First-principles data

Compound & Space group & Method & Average interband ε₂ between 800 and 2500 nm \\
\hline
CuIr$_2$Sr$_2$ & Immm & r2SCAN meta-GGA & 22 \\
Zr$_3$O & R$\bar{3}$c & r2SCAN meta-GGA & 35 \\
Hf$_3$CP$_2$ & P$\bar{3}$m1 & r2SCAN meta-GGA & 27 \\
Pd$_2$SrP$_2$ & I4/mmm & r2SCAN meta-GGA & 11 \\
GdTiGe & P4/nmm & r2SCAN meta-GGA & 20 \\
GaRh$_4$Y$_5$ & P4/mmm & r2SCAN meta-GGA & 38 \\
ZnCo$_4$Ge$_6$ & I$\bar{4}$2m & r2SCAN meta-GGA & 21 \\
Ru$_5$Sc$_6$As & Immm & r2SCAN meta-GGA & 42 \\
Sn$_4$Ag$_4$Sr$_3$ & Immm & r2SCAN meta-GGA & 20 \\
AuCrY$_2$C & P4/mmm & r2SCAN meta-GGA & 16 \\
Pt$_2$Ru$_3$Ta$_2$ & C2/m & r2SCAN meta-GGA & 60 \\
Sc2NiSe & Cmcm & r2SCAN meta-GGA & 20 \\